DFT results

Within SG4, a neutral Mg monovacancy in MgLa2Pd2 [P4/mbm] (30 atoms/cell) is found to have a density of states within about 0.4 eV of the Fermi level of 0.727 states/eV per atom. Within HSE06+D3(BJ), HfTaSe2Te2 [P-1] is found to have a density of states within about 0.4 eV of the Fermi level of 0.368 states/eV per atom. A neutral C vacancy (site 1 of 2) in Ti5Ru2C3 [R-3m] (40-atom cell) was studied in r²SCAN, where its density of states within about 0.4 eV of the Fermi level equals 0.554 states/eV per atom. Within WC, a neutral Sn monovacancy in La10Sn3Sb3 [P-62m] (32 atoms/cell) is found to have a density of states within about 0.4 eV of the Fermi level of 1.158 states/eV per atom. Within vdW-DF, Ba2SrGa [P4/mmm] is found to have a density of states within about 0.4 eV of the Fermi level of 1.053 states/eV per atom. Within r2SCAN-L, RuCo7Ni4 [P3m1] is found to have a density of states within about 0.4 eV of the Fermi level of 1.010 states/eV per atom, a spin polarisation near the Fermi level of -52.97 % and a largest spin moment on one atom of 1.784 μB. Zn substituting for Ni (site 4 of 4) in Pd3Ni7 [P-6m2] (14.3% Zn) was studied in HSE (remark: doubtful: the cell isn't fully relaxed), where its density of states within about 0.4 eV of the Fermi level equals 0.463 states/eV per atom, its spin polarisation near the Fermi level equals -42.15 %, its net spin moment of the cell equals 6.307 μB and its largest spin moment on one atom equals 1.200 μB. HfZr3Mo2Ge4 [Amm2] was studied in GGA-PBEsol, where its density of states within about 0.4 eV of the Fermi level equals 0.376 states/eV per atom and its energy of mixing from Hf2MoGe2 and Zr2MoGe2 in the P4/mbm structure equals -0.372 meV/atom. Within HSE12s, Sr2PdZnAl6 [R-3] is found to have a density of states within about 0.4 eV of the Fermi level of 0.238 states/eV per atom. Within r2SCAN+rVV10, Sc8FeCu2 [C2/m] is found to have a density of states within about 0.4 eV of the Fermi level of 0.691 states/eV per atom. Within N12, Ta substituting for W in WAlO4 [Cmmm] (1 in 4) (remark: doubtful: the cell's symmetry or starting geometry may have kept it from a lower structure) is found to have a density of states within about 0.4 eV of the Fermi level of 0.222 states/eV per atom. Within HSE, Ga substituting for Ge in La10Ge3As3 [P-62m] (1 in 6) is found to have a density of states within about 0.4 eV of the Fermi level of 0.727 states/eV per atom. A Fe dopant on an Ir site in Ir2Rh7 [P-31m] (1-in-6 replacement) was studied in HSE, where its density of states within about 0.4 eV of the Fermi level equals 0.867 states/eV per atom, its spin polarisation near the Fermi level equals 5.70 %, its net spin moment of the cell equals 3.819 μB and its largest spin moment on one atom equals 3.747 μB. Pt2NiCu5 [Pbam] was studied in GGA-PBEsol, where its density of states within about 0.4 eV of the Fermi level equals 0.808 states/eV per atom. Within AM05, a neutral P vacancy (site 4 of 4) in HfZr3P4 [P3m1] (32-atom cell) is found to have a density of states within about 0.4 eV of the Fermi level of 0.409 states/eV per atom. Ag substituting for Pd (site 2 of 3) in Pd3Cu3In2 [Pmmm] (1 in 12) was studied in GAM, where its density of states within about 0.4 eV of the Fermi level equals 0.339 states/eV per atom.